Simulation summary

When the reaction O-Co(iPr-amd)* + H2 → O-CoH* + HiPr-amd (co-reactant's ligand exchange; following O-H* + Co(iPr-amd)2 → O-Co(iPr-amd)* + HiPr-amd; the grafted Co is bonded to one O and one OH of the surface; iPr-amd = N,N'-diisopropylacetamidinato) on SiO$_2$(101) surface (α-cristobalite) bearing 4.9 OH/nm² as single silanols (1.63 nm² cell) is calculated with transition-state theory on r²SCAN+rVV10 (remark: this method missed its lab check on barriers; the products lie above the transition state; the reference surface isn't in its lowest form; the reference surface relaxed to a lower form), the log₁₀ of the rate of crossing the barrier from the gas, per free site, in s⁻¹, at p = 1 Torr and T = 100 °C is -2.2, the log₁₀ of the rate of crossing the barrier from the gas, per free site, in s⁻¹, at p = 1 Torr and T = 200 °C is -1.0, the log₁₀ of the rate of crossing the barrier from the gas, per free site, in s⁻¹, at p = 1 Torr and T = 300 °C is -0.2 and the log₁₀ of the rate of crossing the barrier from the gas, per free site, in s⁻¹, at p = 1 Torr and T = 400 °C is 0.4.